{"compound": "MgCN2", "space_group": "Pnma", "method": "HISS", "computed band gap [eV]": 6.46}